First-principles data

α-molybdenum monoboride; MS2; density of states within about 0.2 eV of the Fermi level: 0.327 states/eV per atom
GeSc2Se2Te2 (R3m); LDA; density of states within about 0.2 eV of the Fermi level: 0.239 states/eV per atom
MnOsPtGa (F-43m); PBEsol (remark: not the ground state); density of states within about 0.2 eV of the Fermi level: 0.658 states/eV per atom; mean Fermi velocity: 2.382 10⁵ m/s; spin polarisation near the Fermi level: 79.49 %; largest spin moment on one atom: 3.282 μB
HfMoN2 (P-6m2); optB88-vdW; density of states within about 0.2 eV of the Fermi level: 0.462 states/eV per atom; mean Fermi velocity: 4.388 10⁵ m/s
ZrSi3C2Ge2 (R3m), at 4 GPa; PBE; density of states within about 0.2 eV of the Fermi level: 0.357 states/eV per atom
VNbS4 (Cmmm), +3% biaxial strain in the (001) plane; PBE; density of states within about 0.2 eV of the Fermi level: 0.687 states/eV per atom; spin polarisation near the Fermi level: 29.56 %; largest spin moment on one atom: 0.996 μB; energy relative to the unstrained cell: 18.91 meV/atom; mean in-plane stress, positive in tension: 5.110 GPa
TiZrSe2Te2, sheet, on the lattice of HfZrSe2Te2; LDA (remark: doubtful); density of states within about 0.2 eV of the Fermi level: 0.255 states/eV per atom
delta-titanium dihydride; LDA; density of states within about 0.2 eV of the Fermi level: 0.557 states/eV per atom; mean Fermi velocity: 1.949 10⁵ m/s
Ga3PAsSb (P3m1); PBE (remark: doubtful); density of states within about 0.2 eV of the Fermi level: 0.028 states/eV per atom
D022 NbAl3 (I4/mmm); PBEsol; density of states within about 0.2 eV of the Fermi level: 0.134 states/eV per atom; Drude plasma energy (in the basal plane): 1.612 eV; Drude plasma energy (along c): 1.736 eV; resistivity times mean free path, ρλ (mean over directions): 73.65 10⁻¹⁶ Ω m²; resistivity times mean free path, ρλ (in the basal plane): 79.23 10⁻¹⁶ Ω m²
SbB3N4 (Imm2); GFN1-xTB (tight binding); density of states within about 0.2 eV of the Fermi level: 0.395 states/eV per atom
TiTaO4 (Cmmm), on the lattice of TiVO4; PBEsol; density of states within about 0.2 eV of the Fermi level: 0.537 states/eV per atom
RuFeCTe (Pmn21); PBEsol (remark: not the ground state); density of states within about 0.2 eV of the Fermi level: 0.914 states/eV per atom; spin polarisation near the Fermi level: -36.08 %; largest spin moment on one atom: 1.178 μB
cupric chloride (Fm-3m); LDA; density of states within about 0.2 eV of the Fermi level: 1.321 states/eV per atom; mean Fermi velocity: 2.130 10⁵ m/s
tellurium (C2/m); MS2 (remark: doubtful); density of states within about 0.2 eV of the Fermi level: 0.166 states/eV per atom
CdSnS3 (R3m), -3% uniaxial strain along [1-100]; LDA; density of states within about 0.2 eV of the Fermi level: 0.271 states/eV per atom; energy relative to the unstrained cell: 4.374 meV/atom; uniaxial stress, positive in tension: -2.179 GPa